DFT results

1. ordered Rb0.5Li0.5IO3 (Pm): PBEsol vt (polycrystal) 1.880 km s⁻¹, Debye temperature derived from elastic moduli 232.5 K
2. CoPtSi4 (P4/mmm): LDA V/N 14 Å^3/atom
3. K3In2I5 (I4/mmm): r²SCAN average electron effective mass 0.34 m₀
4. Pt3Rh (Pm-3m), at 6 GPa: PBEsol min. optical phonon freq. at Γ (imag. as negative) 138.6 cm⁻¹
5. Ti2TaMoNb2C6 (C2): PET-OMat-S (machine-learned potential) formation energy -0.6 eV/atom
6. TiW5Sb2 (P-4m2): SG4 V/N 16 Å^3/atom
7. Si4C3Ge (P-43m), at 16 GPa: MS2 V/N 12 Å^3/atom
8. In4N3As (Pmm2): r²SCAN formation energy 0.0 eV/atom
9. Cu2ZnI2Cl2 (Cmm2): HSE06 formation energy -0.7 eV/atom
10. rocksaline MgMoN2, at 6 gigapascals: r²SCAN isotropic shear modulus μ (Hill approximation) 217.4 GPa, Hill Young's modulus EH 522.7 GPa, elastic constant C11 616.0 GPa, elastic constant C12 185.6 GPa, elastic constant C13 110.2 GPa
11. V2GaC (R-3m): LAK V/N 12 Å^3/atom
12. MgBeZn4Se2Te4 (Cm): r2SCAN+D3(BJ)+SOC mh* (harmonic average over directions) 0.289 m₀, mixing energy relative to BeZn2SeTe2 and MgZn2SeTe2 in the Imm2 structure 3.160 meV atom⁻¹
13. Sr2CuRuFe2Si4 (C222): r2SCAN+rVV10 V/N 17 Å^3/atom
14. C54 TiGe2, (100) in-plane biaxial strain of +2%, no out-of-plane cell relaxation: HSE06 DOS near EF (about ±0.2 eV) 0.296 states/eV per atom, E(ε) − E(0) 12.95 meV atom⁻¹, avg. in-plane stress (+ = tension) 6.175 GPa
15. RbK2ReO4 (I-4), +0.8% biaxial strain in the (001) plane: r²SCAN (remark: without LO-TO splitting) ω_max(Γ) 858 cm⁻¹
16. NbAs (I41md), -2% equibiaxial strain in (110): LDA E(ε) − E(0) 18.84 meV atom⁻¹, avg. in-plane stress (+ = tension) -9.427 GPa
17. YbMg2Sb2 (P-3m1): MACE-MPA-0 (machine-learned potential) (remark: without LO-TO splitting) ω_max(Γ) 237 cm⁻¹
18. TiNbGe4 (F222): PET-OMAD-S (machine-learned potential) formation energy -0.5 eV/atom
19. ordered TiTa0.5Nb1.5 (P3m1), in the Ti2TaW3 lattice: PBEsol room-temperature resistivity 46 micro-ohm cm
20. Ti2GaGe3 (Amm2), +0.8% biaxial strain in the (001) plane: HSE06 calculated band gap 0.0 eV
21. In2CN2O2 (P63/mmc): r²SCAN density 5.735 g/cc, mean NN distance 1.732 Å, length of lattice vector a 3.495 Å, cell parameter along the c axis 16.52 Å, ⟨d⟩ from the In site to its 7 NNs 2.298 Å
22. MgPbSe2 (P-3m1): PET-OMAD-S (machine-learned potential) (remark: without LO-TO splitting) ω_max(Γ) 242 cm⁻¹
23. orthorhombic perovskite BiInO3 (Pna21), (010) in-plane biaxial strain of +1.5%, no out-of-plane cell relaxation: HSE06 (remark: without LO-TO splitting) ω_max(Γ) 591 cm⁻¹
24. Ti2WNi (P4/mmm): EAM (force field) (remark: doubtful: it relaxed to a cell whose proportions differ from the given one's by over 8%) V/N 16 Å^3/atom
25. Ruddlesden-Popper Sr3Fe2O6 (I4/mmm), +1.5% shear strain between [001] and [110]: PBEsol (remark: not the ground state) DOS near EF (about ±0.4 eV) 0.418 states/eV per atom, spin polarization near the Fermi level -64.01 %, largest on-site spin moment 3.236 Bohr magnetons, E(ε) − E(0) 0.549 meV atom⁻¹, shearing stress (τ) 0.887 GPa
26. SnPtS2Te2 (P2/m): HSE06+D3(BJ) V/N 24 Å^3/atom
27. Ba2SrNa (P4mm): HSE06 (remark: doubtful: it includes the strain energy of another functional's geometry) formation energy 0.0 eV/atom
28. ordered AlP0.8As0.2 (Imm2), at 4 gigapascals: r2SCAN+D3(BJ) calculated band gap 1.7 eV
29. W3Si4 (I4/mmm): PET-OMat-S (machine-learned potential) isotropic shear modulus μ (Hill approximation) 153.9 GPa, Hill Young's modulus EH 374.9 GPa, elastic constant C11 342.9 GPa, elastic constant C12 169.0 GPa, elastic constant C13 137.1 GPa, elastic constant C33 426.5 GPa
30. Zn2SiO4 (I-42m), uniaxially strained by +0.5% along [001]: r²SCAN E(ε) − E(0) 0.037 meV atom⁻¹, uniaxial stress (tension positive) 0.238 GPa
31. VMoF6 (R-3), uniaxially strained by +1.5% along [11-20]: HSE06 calculated band gap 2.5 eV
32. Cs2CuAuI6 (I4/mmm): PBEsol Debye temperature derived from elastic moduli 105.5 K